Simulation summary

[binary-encounter-Bethe (BEB) theory on Hartree-Fock orbitals with an ωB97M-V threshold] gaseous Zr(SMe)4, name: tetrakis(methanethiolato)zirconium (remark: not checked against measurements; Hartree-Fock's electronic state may differ from DFT's): k_ion (Maxwellian electrons, kBT = 2 eV) = 1.3e-15 m³/s, k_ion (Maxwellian electrons, kBT = 3 eV) = 8.9e-15 m³/s, k_ion (Maxwellian electrons, kBT = 5 eV) = 5.1e-14 m³/s, k_ion (Maxwellian electrons, kBT = 10 eV) = 2.4e-13 m³/s
[GGA-PBEsol] Cl-doped Σ5 (001) twist grain boundary in bcc Mo, areal solute density 1/0.99 nm⁻² (remark: only its sign in r2SCAN was checked against measurements): Rice-Wang change in cleavage work per impurity atom (negative when embrittling), impurity at its minimum-energy site on either cleaved surface = -3.95 eV
[GGA-PBEsol] W2N (ditungsten nitride) [I41/amd, no. 141], random distribution of tungsten vacancies, defect-to-lattice-site ratio 6.2:100, corresponding to 9% of the tungsten positions: closest N···N contact = 2.59 Å, d_min(N–W) = 1.92 Å, closest W···W contact = 2.59 Å
[HSE] wurtzite AlN [P63mc], vacancy of N next to interstitial H, in its lowest form at each charge (remark: not checked against measurements): defect level E(-1/-2) − Ev, hydrostatic strain with ΔV/V₀ = -1.5% = 5.278 eV, defect level E(-1/-2) − Ev, hydrostatic strain with ΔV/V₀ = +1.5% = 5.210 eV, (-1/-2) charge transition level above the VBM at -2% biaxial strain in the (001) plane = 5.409 eV, (-1/-2) charge transition level above the VBM at +2% biaxial strain in the (001) plane = 5.056 eV, Fermi level above EV at which the stable charge state changes between -1 and -2, for the lowest-energy defect orientation at -1% strain under uniaxial stress along [100] = 5.287 eV, Fermi level above EV at which the stable charge state changes between -1 and -2, for the lowest-energy defect orientation at +1% strain under uniaxial stress along [100] = 5.228 eV
[HSE06 on r2SCAN+rVV10 geometries] freestanding anatase (I41/amd) TiO2 (112) slab with 6 cation layers, relaxed in-plane lattice parameters, as-cut surface areas, clean surfaces (remark: not checked against measurements): surface energy γ (mean of both faces) = 0.87 J/m^2, magnitude of the vacuum-level step across the film = 0.00 eV
[rev-vdW-DF2] decomposition of adsorbed CHCO to adsorbed CH and adsorbed CO on the Ru(10-15) surface (remark: this method missed its lab check): activation energy from the adsorbed reactant = 0.59 eV
[HSE06 on r2SCAN+rVV10 geometries] a 5-layer stack of WS2 in AbA BaB AcA CbC BcB stacking, sites lettered from the bottom, anions in capitals (remark: not checked against measurements): computed bandgap energy = 1.66 eV
[r2SCAN on r2SCAN+rVV10 geometries] slab model of the monoclinic Hf0.5Zr0.5O2 (-101) surface (P21/c, free-standing, 8 cation layers), layered Hf/Zr ordering, 2 adsorbed H2O per face, 35 Å² surface cell (remark: not checked against measurements; sensitive to the arrangement of H): magnitude of the vacuum-level step across the film = 0.00 eV
[DD-PBE0 on HSE06 geometries] alpha-quartz silicon dioxide, Zr dopant on a Si site adjacent to a vacancy on the O sublattice, charge +1, spin 1/2, about C1 symmetry, nucleus: Si with 3 O at 1.58 to 1.59 Å, with the most spin (remark: this charge is never the stable one; the isotropic part lacks core polarization): isotropic hyperfine constant a(²⁹Si) = -376 MHz, anisotropic ²⁹Si hyperfine constant b (A∥ = a + 2b) = -33.1 MHz
[transition-state theory on rev-vdW-DF2//r2SCAN+rVV10] clean TiN(100), reaction HfCl4 → HfCl3* + Cl* at a full inhibitor layer of ethanol (bound by EtOH → C2H5O* + ½ H2; 6.7 per nm²), 1.78 nm² slab cell, gas phase at 10 Pa (remark: not checked against measurements; from a constrained structure, not a true saddle; the top may be a constrained point on the way into the layer; with estimated vibrations): common logarithm of the net per-site reaction rate in s⁻¹ at 150 °C, competition from other reactions ignored = -14.7, common logarithm of the net per-site reaction rate in s⁻¹ at 250 °C, competition from other reactions ignored = -11.9, common logarithm of the net per-site reaction rate in s⁻¹ at 350 °C, competition from other reactions ignored = -10.7
[ωB97X-D3(BJ)] gaseous ZnH(NEt2)⁺, doublet, cation of: (diethylamido)hydridozinc: q_Hirshfeld(Zn) = 0.56 e, Hirshfeld (stockholder) charge of the terminal H directly attached to the central Zn = -0.09 e, sum of Hirshfeld atomic charges over the diethylamido ligand = 0.53 e, Hirshfeld spin population ρ_spin(Zn) = 0.04, Hirshfeld ρs of the terminal H at the central Zn = -0.01, Hirshfeld ρ_spin(NEt2) = 0.96
[ωB97M-V//ωB97X-D3(BJ)] gaseous Ir(NO), name: nitrosyliridium (remark: not checked against measurements; unsure, as CCSD(T) disagrees; the double hybrid and the other functionals disagree; includes a large, rough spin-orbit shift): vertical ionisation energy (VIE) = 8.05 eV, first adiabatic ionization energy = 7.89 eV